## tetragonal strontium hafnium nitride SrHfN2 in P4/nmm
r2SCAN results
E_form: -1.63 eV per atom